* NbMnCoAl [F-43m], -1.5% biaxial strain in the (001) plane: DFT (PBE) (remark: doubtful: it includes the strain energy of another functional's geometry) energy relative to the unstrained cell 16.52 meV/atom
* ordered Hf0.75Zr0.25O2 [Amm2], +2% [001] uniaxial strain, lateral dimensions fixed: DFT (r2SCAN) energy relative to the unstrained cell 3.753 meV/atom, uniaxial stress, positive in tension 5.755 GPa
* TaNb2P3 [Fdd2], -0.75% biaxial strain in the (001) plane: PET-OMAD-S (machine-learned potential) energy relative to the unstrained cell 1.877 meV/atom, mean in-plane stress, positive in tension -2.563 GPa
* Cu4CoNiSn2 [Amm2], -2.4% uniaxial strain along [001]: SevenNet-l3i5 (machine-learned potential) energy relative to the unstrained cell 2.626 meV/atom, uniaxial stress, positive in tension -2.596 GPa
* WMoO6 [Imma], +3.6% shear strain between [010] and [001]: DFT (r2SCAN) energy relative to the unstrained cell 3.056 meV/atom, shear stress 1.927 GPa
* ordered MoS0.25Se1.75 [Pm], ε_biax = +1.5% in the (001) plane: PET-MAD-S 1.6+D3(BJ) (machine-learned potential) energy relative to the unstrained cell 5.321 meV/atom, mean in-plane stress, positive in tension 2.682 GPa
* ε-iron monosilicide [P213], ε_biax = +0.8% in the (001) plane: DFT (r2SCAN) energy relative to the unstrained cell 2.002 meV/atom, mean in-plane stress, positive in tension 3.837 GPa
* YSc4N5 [C2/m], -2% biaxial strain in the (001) plane: DFT-LDA energy relative to the unstrained cell 14.20 meV/atom, mean in-plane stress, positive in tension -10.32 GPa
* NiPt3GeSi3 [Pm], -3.6% biaxial strain in the (010) plane, other dimensions held: PET-OMat-S (machine-learned potential) energy relative to the unstrained cell 47.25 meV/atom, mean in-plane stress, positive in tension -15.43 GPa
* AsIn2N [Pmn21], ε_biax = +1.2% in the (001) plane: DFT (PBE) (remark: doubtful) energy relative to the unstrained cell 2.076 meV/atom
* ordered Hf0.2Zr0.8N [R-3m], +3% [0001] uniaxial strain, lateral dimensions fixed: PET-MAD-S 1.6 (machine-learned potential) energy relative to the unstrained cell 11.11 meV/atom, uniaxial stress, positive in tension 9.732 GPa
* Ge7Ni7PtSi [Cm], ε_biax = -1.6% in the (001) plane: SevenNet-0 (machine-learned potential) energy relative to the unstrained cell 1.789 meV/atom, mean in-plane stress, positive in tension -1.223 GPa
* Nb5S8, 2D form, under an in-plane biaxial strain of +0.8%: DFT (PBE) energy relative to the unstrained cell 1.423 meV/atom, mean in-plane stress, positive in tension 2.214 N/m
* willemite-II silicon nitride, ε_biax = -1% in the (001) plane: GFN1-xTB (tight binding) energy relative to the unstrained cell 1.953 meV/atom, mean in-plane stress, positive in tension -3.001 GPa
* BiSbSe3, 2D form, under an in-plane biaxial strain of +1.2%: DFT (PBE) energy relative to the unstrained cell 2.125 meV/atom, mean in-plane stress, positive in tension 0.971 N/m
* AlAs5Ga6P2 [Cm], uniaxially strained by -1% along [100]: SevenNet-l3i5 (machine-learned potential) energy relative to the unstrained cell 0.466 meV/atom, uniaxial stress, positive in tension -0.643 GPa
* ordered Ge0.125Si0.875C [P3m1], uniaxially strained by -0.75% along [0001]: PET-OMat-S (machine-learned potential) energy relative to the unstrained cell 0.986 meV/atom, uniaxial stress, positive in tension -3.924 GPa
* TiSiO4 (titanium orthosilicate) [Cmmm], uniaxially strained by +4.5% along [001]: revPBE energy relative to the unstrained cell 22.14 meV/atom, uniaxial stress, positive in tension 16.00 GPa
* Hf2O8TaZr [Pmm2], biaxially strained by +1% in the (001) plane, cell otherwise fixed: DFT (PBE) energy relative to the unstrained cell 3.741 meV/atom, mean in-plane stress, positive in tension 5.690 GPa
* BiTeI (bismuth telluride iodide), 2D form, under an in-plane biaxial strain of +0.75%: PBEsol+D3 energy relative to the unstrained cell 0.700 meV/atom, mean in-plane stress, positive in tension 0.290 N/m
* TiHf2O6 [C222], +3.6% shear strain between [100] and [010]: DFT (PBE) energy relative to the unstrained cell 1.382 meV/atom, shear stress 0.540 GPa
* Al5Rh2Ru3 [P4/mmm], biaxially strained by +2% in the (100) plane, cell otherwise fixed: SevenNet-0 (machine-learned potential) energy relative to the unstrained cell 13.09 meV/atom, mean in-plane stress, positive in tension 7.264 GPa
* ordered Cd0.5Zn0.5Se0.5Te0.5 [R3m], ε_biax = -1.2% in the (10-10) plane: PET-OMat-S (machine-learned potential) energy relative to the unstrained cell 2.016 meV/atom, mean in-plane stress, positive in tension -0.922 GPa
* zinc-blende indium(III) antimonide, biaxially strained by +3% in the (001) plane, cell otherwise fixed: DFT (PBE) energy relative to the unstrained cell 15.74 meV/atom, mean in-plane stress, positive in tension 2.138 GPa